First-principles data

1. Lu2NiO5 in P42/mbc: r2SCAN+U calculated bandgap energy 0.76 eV
2. KBiTe in #164: HSE06 with spin-orbit coupling calculated bandgap energy 0.62 eV
3. SiS2 in #137: HSE06 calculated bandgap energy 2.65 eV
4. TcAg2Zn in P4/nmm: r²SCAN calculated bandgap energy 0.00 eV
5. Li2AuSiO4 in #15: HSE06 calculated bandgap energy 2.03 eV
6. CrVO(PO4) in #15: HSE06 calculated bandgap energy 2.02 eV
7. MgReN3 in #15: r²SCAN calculated bandgap energy 1.00 eV
8. Li2O in P-3: HSE06 calculated bandgap energy 6.62 eV [experiment: Li2O (Fm-3m): band gap = 8.0 eV (single crystal)]
9. CdTeO2F2 in #109: r2SCANh calculated bandgap energy 4.74 eV
10. Na4CdOF4 in P4/nmm: HSE06 calculated bandgap energy 1.90 eV
11. GdAc5O8 in #156: HSE06 calculated bandgap energy 0.71 eV
12. Cd4MnFe4Al6S20 in #5: r²SCAN calculated bandgap energy 0.91 eV
13. GeS2 in #9: r2SCAN+rVV10 calculated bandgap energy 2.35 eV [experiment: GeS2 (phase not stated): band gap = 3.4 eV]
14. Gd2Mg2O5 in #166: r²SCAN calculated bandgap energy 3.11 eV
15. InGaO2 in #119: r²SCAN calculated bandgap energy 0.00 eV
16. Ir5In in P2/m, no spin: r²SCAN calculated bandgap energy 0.00 eV